Q: What does PET-OMat-S (machine-learned potential) give for tetragonal Fe₅PtNi₄ in P4/mmm?
A: The bulk modulus K is 118 GPa.

Q: What does PBEsol give for the (010) surface of Hf2TiC3 in Cmmm (13.5 Å film)?
A: The E_vac − E_F is 4.3 eV.